First-principles data

* Co4ZnGa11 in P2/m: r²SCAN main component Vzz of the EFG tensor at Zn -12.2 ×10²¹ V/m², asymmetry parameter η of the Zn EFG tensor 0.09, Zn NQCC (absolute value) 35.9 MHz, highest NQR transition frequency for Zn 10.7 MHz